First-principles data

We ran r2SCAN+rVV10 with HSE06 band edges on cubic PbS(110) covered by cubic Y$_2$O$_3$(110) (remark: this method missed its lab check) and found that its barrier height for electrons going from PbS to Y$_2$O$_3$ is 3.04 eV.

We ran r2SCAN+rVV10 with HSE06 band edges on monoclinic Ba$_2$ZnO$_3$(001) covered by tetragonal Bi$_2$O$_2$Se(103) (remark: this method missed its lab check) and found that its barrier height for electrons going from Ba$_2$ZnO$_3$ to Bi$_2$O$_2$Se is -2.33 eV.

We ran r2SCAN+rVV10 with HSE06 band edges on Fm-3m CsF(100) on Fm-3m PbSe(100) (remark: this method missed its lab check) and found that its barrier height for electrons going from PbSe to CsF is 3.15 eV.

We ran r2SCAN+rVV10 with HSE06 band edges on tetragonal Bi$_2$O$_2$Se(112) covered by hexagonal InGaO$_3$(0001) (remark: this method missed its lab check) and found that its barrier height for electrons going from Bi$_2$O$_2$Se to InGaO$_3$ is 0.48 eV.

We ran r2SCAN+rVV10 with HSE06 band edges on Fm-3m PbSe(110) on Pnma SrTa2O6(001) (remark: this method missed its lab check) and found that its barrier height for electrons going from SrTa$_2$O$_6$ to PbSe is -1.18 eV.

We ran r2SCAN+rVV10 with HSE06 band edges on monoclinic Bi$_2$Se$_3$O$_{10}$(100) covered by orthorhombic YCuS$_2$(101) (remark: this method missed its lab check) and found that its barrier height for electrons going from Bi$_2$Se$_3$O$_{10}$ to YCuS$_2$ is 1.54 eV.

We ran r2SCAN+rVV10 with HSE06 band edges on Fm-3m PbS(100) on P42/mnm MgTa2O6(100) (remark: this method missed its lab check) and found that its barrier height for electrons going from MgTa$_2$O$_6$ to PbS is -0.84 eV.

We ran r2SCAN+rVV10 with HSE06 band edges on I41/amd ZrSiO4(100) on I4/mmm Bi2O2Se(101) and found that its barrier height for electrons going from Bi$_2$O$_2$Se to ZrSiO$_4$ is 1.27 eV.

When Pnma Bi2S3(100) on Cc Cu2GeSe3(010) is calculated with r2SCAN+rVV10 with HSE06 band edges (remark: this method missed its lab check), the barrier height for electrons going from Cu$_2$GeSe$_3$ to Bi$_2$S$_3$ is 0.08 eV.

We ran r2SCAN+rVV10 with HSE06 band edges on Pnma Sb2S3(100) on Pnma Bi2S3(100) (remark: this method missed its lab check) and found that its barrier height for electrons going from Bi$_2$S$_3$ to Sb$_2$S$_3$ is 0.64 eV.

When tetragonal PtS(101) covered by cubic CsPbF$_3$(100) is calculated with r2SCAN+rVV10 with HSE06 band edges (remark: this method missed its lab check), the barrier height for electrons going from PtS to CsPbF$_3$ is 0.59 eV.

We ran r2SCAN+rVV10 with HSE06 band edges on Pnma BiCuS2(100) on C2/c Bi2Ti4O11(100) (remark: this method missed its lab check) and found that its barrier height for electrons going from Bi$_2$Ti$_4$O$_{11}$ to BiCuS$_2$ is -0.19 eV.

When Pnma CuSbS2(001) on Fm-3m PbS(111) is calculated with r2SCAN+rVV10 with HSE06 band edges (remark: this method missed its lab check), the barrier height for electrons going from PbS to CuSbS$_2$ is 0.33 eV.

When I4mm Pb2ZrTiO6(110) [perovskite (100)] on Fm-3m MgO(100) is calculated with r2SCAN+rVV10 with HSE06 band edges (remark: this method missed its lab check), the barrier height for electrons going from MgO to Pb$_2$ZrTiO$_6$ is -2.80 eV.

We ran r2SCAN+rVV10 with HSE06 band edges on hexagonal CdS(0001)A covered by cubic PbS(111) (remark: this method missed its lab check) and found that its barrier height for electrons going from CdS to PbS is -0.24 eV.

We ran r2SCAN+rVV10 with HSE06 band edges on cubic PbSe(110) covered by β-PbF$_2$(110) (remark: this method missed its lab check) and found that its barrier height for electrons going from PbSe to PbF$_2$ is 2.24 eV.